Calculated properties

rearranged form of bare monoclinic HfO2(001), then modified (added HCl: 5.7 per nm²), recoil ejection of HfCl from the surface, kick along the outward normal to the group HfCl as a whole, which has 5 Hf-O and 1 Hf-Cl bonds to the surface and whose Hf lies 2.21 Å below the highest atom, 1.06 nm² cell at 0 K; PBEsol on r2SCAN geometries (remark: not checked against measurements); unrelaxed removal energy of neutral HfCl (all atoms fixed) 20.04 eV
SiMe3(NMe2) adsorbed on α-cristobalite SiO2(101) with 4.9 OCH3 per nm², coverage 0.61 per nm², intact; ωB97M-V//r2SCAN+rVV10 (remark: not checked against measurements; at best metastable, as a reacted form is lower in r2SCAN+rVV10); adsorption energy, defined as E(adsorbate/surface) − E(surface) − E(free adsorbate) -0.55 eV